surface reaction Al(N(CH3)2)I2(ads) → Al(N(CH3)2)I(ads) + I(ads) on Al-terminated γ-TiAl(110) | rev-vdW-DF2 | TS Al···I distance (bond cleavage): 3.19 Å | imaginary frequency of the transition state (magnitude, rigid slab): 17 cm⁻¹ | transition-state net Bader charge of the adsorbate: -1.27 e | ZPE(TS) − ZPE(reactant state): -0.01 eV
the reaction AlH(CH3)2I* → AlH(CH3)2* + I* on Al-terminated θ-CuAl2(001) | rev-vdW-DF2 | TS Al···I distance (bond cleavage): 4.20 Å | imaginary frequency of the transition state (magnitude, rigid slab): 12 cm⁻¹ | transition-state net Bader charge of the adsorbate: -1.00 e | ZPE(TS) − ZPE(reactant state): -0.01 eV